Crystal	Symmetry	Case	Functional	Remark	Result
c-BAs	-	interstitial Ni atom (Ni$_{\mathrm{i}}$), 1 × 10²⁰ neutral defects per cubic centimeter	r2SCAN + T-matrix and Boltzmann transport	this method missed its lab check; rough, as an atom is too loosely held to be harmonic	mean phonon-defect scattering rate from the force-constant change alone (1.5 THz) 0.81 ns⁻¹; mean phonon-defect scattering rate from the force-constant change alone (2 THz) 3.2 ns⁻¹; mean phonon-defect scattering rate from the force-constant change alone (3 THz) 42 ns⁻¹; mean phonon-defect scattering rate from the force-constant change alone (4 THz) 130 ns⁻¹; mean phonon-defect scattering rate from the force-constant change alone (6 THz) 47 ns⁻¹; mean phonon-defect scattering rate from the force-constant change alone (8 THz) 68 ns⁻¹
3C-SiC	F-43m	Y on Si's site, charge -1, no free-carrier scattering, 1e20 defects/cm³	r2SCAN + T-matrix and Boltzmann transport	this method missed its lab check on dopants that give free carriers; the defect's scattering is probably a little low	mean phonon-defect scattering rate from the force-constant change alone (2 THz) 0.41 ns⁻¹; mean phonon-defect scattering rate from the force-constant change alone (3 THz) 2.5 ns⁻¹; mean phonon-defect scattering rate from the force-constant change alone (4 THz) 12 ns⁻¹; mean phonon-defect scattering rate from the force-constant change alone (6 THz) 260 ns⁻¹; mean phonon-defect scattering rate from the force-constant change alone (8 THz) 150 ns⁻¹; mean phonon-defect scattering rate from the force-constant change alone (12 THz) 43 ns⁻¹
w-AlN	-	Al-site La (La$_{\mathrm{Al}}$), 1 × 10²⁰ neutral defects per cubic centimeter	r2SCAN + T-matrix and Boltzmann transport	this method missed its lab check	mean phonon-defect scattering rate from the force-constant change alone (2 THz) 1.8 ns⁻¹; mean phonon-defect scattering rate from the force-constant change alone (3 THz) 15 ns⁻¹; mean phonon-defect scattering rate from the force-constant change alone (4 THz) 120 ns⁻¹; mean phonon-defect scattering rate from the force-constant change alone (6 THz) 180 ns⁻¹; mean phonon-defect scattering rate from the force-constant change alone (8 THz) 110 ns⁻¹; mean phonon-defect scattering rate from the force-constant change alone (12 THz) 47 ns⁻¹
zinc-blende GaAs	F-43m	P on As's site, neutral, 1e20 defects/cm³	HSE06 (partly with r2SCAN force constants) + T-matrix and Boltzmann transport	the same calculation in r2SCAN missed its lab check	mean phonon-defect scattering rate from the force-constant change alone (0.5 THz) 0.00033 ns⁻¹; mean phonon-defect scattering rate from the force-constant change alone (1 THz) 0.0066 ns⁻¹; mean phonon-defect scattering rate from the force-constant change alone (1.5 THz) 0.057 ns⁻¹; mean phonon-defect scattering rate from the force-constant change alone (2 THz) 0.61 ns⁻¹; mean phonon-defect scattering rate from the force-constant change alone (3 THz) 3.8 ns⁻¹; mean phonon-defect scattering rate from the force-constant change alone (4 THz) 0.046 ns⁻¹